HISS predicts that an O_C center in 4H-SiC (P6₃mc, No. 186) (at the h site of C, total magnetic moment 0 μ_B for q = +2 and 1 μ_B for q = +1) (remark: such values missed their lab check) has an emission width at 0 K (hole capture at charge +1) of 0.40 eV.